Simulation summary

r2SCAN meta-GGA run on InGaZnO4 quenched into the amorphous state at 3 K ps⁻¹, Ga atom (with a share of the trapped electrons; neighbours O at 1.84, 1.86 and 1.92 Å; nearest metal In at 2.63 Å; 1.71 Å from the defect) at an O vacancy holding one H (charge -1; as H on metal; the missing O was bonded to 2 In, 1 Ga and 1 Zn; nearest metals Zn at 1.7 Å, Ga at 1.7 Å, In at 2.0 Å, In at 2.3 Å and Zn at 3.2 Å) (remark: a learned potential made the glass; it may ionize in a larger cell; metals trap two of the electrons, and in HSE06 such forms are almost never as stable as charge +1) finished: change in atomic-sphere s occupancy Δn_s (same atom, with the defect minus without) = 0.08
r2SCAN meta-GGA run on amorphous Ga2O3, Ga atom (with a share of the trapped electrons; neighbours O at 1.88, 1.96 and 2.02 Å; nearest metal Ga at 2.51 Å; 1.89 Å from the defect) at an O vacancy (charge 0; the missing O was bonded to 3 Ga; nearest metals Ga at 1.2 Å, Ga at 1.9 Å, Ga at 2.5 Å, Ga at 3.3 Å and Ga at 3.4 Å) (remark: a learned potential made the glass; includes a lasting rearrangement of the glass) finished: change in atomic-sphere s occupancy Δn_s (same atom, with the defect minus without) = 0.14